Calculated properties

| Compound | Symmetry | System | Functional | Remark | Result |
|---|---|---|---|---|---|
| Ga2AlAsP2 | C2221, orthorhombic | - | PBEsol | - | ε(0) 12.6 |
| Zr2AgIn | I4/mmm, tetragonal | - | r2SCAN | - | lattice constant a 4.403 angstrom; c lattice constant 8.610 angstrom |
| Sc5Co4Cu | P4/mmm, tetragonal | (110) surface plane, slab thickness = 6.5 Å | HISS | doubtful: it includes the strain energy of another functional's geometry | specific surface energy 2.02 J/m^2 |
| 1T-SiTe2 | P-3m1, trigonal | Mn at the Si position, substitution level 1/9 | PBEsol+SOC | doubtful | electronic density of states near the Fermi level (within about 0.4 eV) 0.423 states/eV per atom; total magnetic moment per cell 2.482 μB |
| WMoGeSi3 | Cmcm | Ga substituting for Ge, 25% Ga | r2SCAN+SOC | - | electronic density of states near the Fermi level (within about 0.4 eV) 0.202 states/eV per atom |
| Sr3MnN3 | Cmcm, orthorhombic | Pt at the Mn position, substitution level 1/4 | r2SCAN | - | calculated electronic gap between occupied and empty levels 0.000 eV |
| D024 ZrPt3 | P63/mmc, hexagonal | - | SG4 | - | calculated band gap Eg 0.00 eV |
| MgLa2RhO6 | P21/c, monoclinic | (010) surface plane, slab thickness = 8.4 Å | HSE06 | doubtful: this k-mesh is coarse for a metal | ionization potential 6.18 eV |
| Hf3V3Nb2Co4 | I4/mmm, tetragonal | - | HSE12s | - | electronic density of states near the Fermi level (within about 0.4 eV) 0.592 states/eV per atom; spin polarisation in the vicinity of the Fermi level -3.82 %; maximum site-projected spin moment 1.986 μB |
| NbTi3O8 | Cm, monoclinic | P at the O position (site 3 of 8), substitution level 1/24 | PBEsol | - | electronic density of states near the Fermi level (within about 0.4 eV) 0.399 states/eV per atom |
| LaCoO3 | Pnma | (001) surface, 10.8 Å film | PBEsol | - | magnetic moment per atom 0.25 μB/atom |
| ScHfTe4 | P2/m, monoclinic | two-dimensional (2D) nanosheet, number of layers: 3 | r2SCAN+D3(BJ) | - | energy of cleavage 0.42 J/m^2 |
| MgV4S8 | F-43m | - | HSE06 | - | maximum site-projected spin moment 1.558 μB |
| La2Ru4Al3InB2 | I4mm, tetragonal | - | PET-MAD-S 1.6 (machine-learned potential) | - | shear sound speed (polycrystalline) 3.212 km/s; θD from the mean sound velocity 411.2 K |
| Co3Ni | Pm-3m, cubic | - | r2SCAN | doubtful | mean Fermi speed 3.805 10⁵ m/s |
| KLaO2 | P63/mmc, hexagonal | Ca at the K position, substitution level 1/8 | r2SCAN+D3(BJ)-ATM | - | substitutional energy 0.45 eV |
| In2SnBi2 | C2/m | Al substituting for Sn, 12.5% Al | PBEsol | - | mean dopant-site bond length (CN = 11) 3.343 angstrom |
| MgHg2Te3 | Cmc21, orthorhombic | (100) surface plane, slab thickness = 20.6 Å | HISS | doubtful: it includes the strain energy of another functional's geometry | specific surface energy 0.13 J/m^2 |
| Ca3MgN | Pm-3m | - | HSE06 | - | electronic density of states near the Fermi level (within about 0.4 eV) 0.500 states/eV per atom |
| HfNi2Si2 | I4/mmm, tetragonal | In at the Si position, substitution level 1/10 | HSE06 | - | electronic density of states near the Fermi level (within about 0.4 eV) 0.385 states/eV per atom |
| Ge2Mg2S3Te | Cm, monoclinic | - | HSE06 | - | lattice constant a 13.35 angstrom; cell parameter along the b axis 3.846 angstrom; c lattice constant 6.778 angstrom; mass density 4.015 g cm⁻³; mean nearest-neighbor separation 2.510 angstrom; β (conventional cell) 97.05 degrees |
| UCo4B | P6/mmm, hexagonal | - | r2SCAN | doubtful | electronic density of states near the Fermi level (within about 0.4 eV) 0.889 states/eV per atom; spin polarisation in the vicinity of the Fermi level -53.09 %; maximum site-projected spin moment 2.362 μB |
| ScPt2Zn2Ga2 | R-3m, rhombohedral | (0001) surface plane, slab thickness = 20.7 Å | r2SCAN | - | WF 4.04 eV |
| TiVInC | P-3m1, trigonal | neutral vanadium vacancy, calculated in a cell of 32 atoms | r2SCAN | - | average nearest-neighbor outward relaxation at the defect site 0.049 angstrom; largest host-atom relaxation distance 0.107 angstrom |
| Cs2MnF5 | P4/mmm, tetragonal | Zn at the Mn position, substitution level 1/4 | PBEsol+U | not the ground state | total magnetic moment per cell 11 μB; maximum site-projected spin moment 3.587 μB |
| Rh2NiIn3 | P-3m1 | (10-10) surface, 11.6 Å film | r2SCAN | - | specific surface energy 1.29 J/m^2 |
| IrCo2AgAl4 | R-3m, rhombohedral | (11-20) surface plane, slab thickness = 4.2 Å | HSE06 | - | WF 4.71 eV |
| SrPb2F6 | Immm, orthorhombic | neutral F vacancy (10-fold site), calculated in a cell of 36 atoms | DD-RSH-CAM | - | calculated widest band gap in the vicinity of the Fermi level 4.362 eV; calculated electronic gap between occupied and empty levels 2.638 eV; total magnetic moment per cell 1 μB; maximum site-projected spin moment 0.096 μB |
| HfNi4Al3 | R-3m, rhombohedral | Cd at the Al position (8-fold site), substitution level 1/12 | SOGGA | - | substitutional energy 1.39 eV |
| Si4C3Ge | Pmm2, orthorhombic | - | LDA+SOC | - | electronic density of states near the Fermi level (within about 0.4 eV) 0.110 states/eV per atom |
| ZrNbAlC | P-3m1, trigonal | (10-10) surface plane, slab thickness = 8.3 Å | r2SCAN | - | specific surface energy 2.49 J/m^2 |
| TaNbN | P-3m1, trigonal | Zr at the Nb position, substitution level 1/8 | PET-OMat-S (machine-learned potential) | - | substitutional energy -0.76 eV |